rutile TiO2 by rSCAN -> relative energy E_rel (reference: P3121 structure) -129.3 meV per atom
orthorhombic Cs2Au2I3Cl3 (space group Fmm2) by DFT-PBEsol -> computed direct band gap 0.673 eV
tetragonal RbScTa2O6 (space group I-42m) by DFT-PBEsol -> E_form -2.63 eV per atom
hexagonal RbAg4In6 (space group P-6m2) by DFT (LDA) -> computed band-gap energy 0.00 eV
orthorhombic GeSi2O6 (space group C222) by DFT-r2SCAN (remark: doubtful) -> orientationally averaged effective hole mass (harmonic average) 3.040 m_0
monoclinic Hf2SiGe3N8 (space group Cm) by HSE06@PBE -> computed direct band gap 2.356 eV
orthorhombic tridymite (SiO2) (space group C2221), -1.5% uniaxial strain along [010] by DFT-PBE -> ΔE vs. the undeformed cell 0.602 meV per atom, tension-positive uniaxial stress -0.870 GPa
trigonal Ti2HfCN2 (space group P-3m1) by BLYP -> cell volume per atom 11.0 A^3/atom
tetragonal EuBi2O4Cl (space group P4/mmm), on the lattice of EuBi2O4Br by DFT-PBE -> average nearest-neighbor distance ⟨d_NN⟩ 2.446 angstrom, average nearest-neighbor distance at the 20-coordinate Cl site 3.720 angstrom
Zr2SSe3, two-dimensional structure by DFT-HSE06 -> computed direct band gap 1.435 eV
tetragonal ReMoO6 (space group P4mm), on the lattice of WMoO6 by DFT-PBEsol -> density of states within about 0.2 eV of the Fermi energy 0.197 states/eV per atom
In2GaAlSb4 (space group Cm) by DFT-PBEsol -> E_form -0.08 eV per atom